{"compound": "monoclinic ZrO2", "space_group": "P21/c", "system": "Ru on Zr's site, charge 0, spin 1, about C1 symmetry, nucleus: Zr with 7 O at 2.06 to 2.30 Å, 3.34 Å from the atom with the most spin", "method": "DFT-HSE06", "remark": "hardly checked against measurements for such a metal; the isotropic part is numerically unsure by about 3 MHz; the isotropic part lacks core polarization", "⁹¹Zr principal hyperfine coupling constant of smallest magnitude [MHz]": -6.45, "intermediate-magnitude principal value of the ⁹¹Zr hyperfine tensor [MHz]": -6.80, "⁹¹Zr principal hyperfine coupling constant of largest magnitude [MHz]": -8.83}
{"compound": "HZO", "space_group": "Pc, #7", "system": "nearest-neighbor O_i–W_Hf pair, polar orthorhombic phase, Hf and Zr in alternate (001) planes, charge +1, spin 1/2, about C1 symmetry, nucleus: Zr with 8 O at 2.13 to 2.46 Å, 4.4 Å from the atom with the most spin", "method": "DFT-HSE06", "remark": "hardly checked against measurements for such a metal; this charge is never the stable one; the isotropic part is numerically unsure by about 3 MHz; the isotropic part lacks core polarization", "⁹¹Zr principal hyperfine coupling constant of smallest magnitude [MHz]": 3.66, "intermediate-magnitude principal value of the ⁹¹Zr hyperfine tensor [MHz]": 3.73, "⁹¹Zr principal hyperfine coupling constant of largest magnitude [MHz]": -3.93}